Calculations on ordered Sn<sub>0.5</sub>Ge<sub>0.5</sub>Se [Cmc2<sub>1</sub>, orthorhombic] with SCAN (remark: doubtful: it includes the strain energy of another functional's geometry) yield a formation energy per atom of -0.2 eV atom⁻¹.

With HSE06 hybrid DFT, we obtain for the (010) surface of HfTiO4 [P21/m] (3.8 Å film) an electron affinity (EA) of 2.9 eV.